DFT results

Ag2GeSbS4 (space group Pmn2_1), point defect N_S (site 2 of 3), sublattice concentration 1/16 by SOGGA (remark: doubtful: the cells may differ in a second way, such as a distortion that only some of them made, so their differences needn't come from the stated change) -> electronic density of states near the Fermi level (within about 0.4 eV) 0.141 states/eV per atom
YB (space group Cmcm), (100) surface, 7.0 Å film by DFT (LDA) (remark: doubtful: it includes the strain energy of another functional's geometry) -> specific surface energy 1.84 J/m^2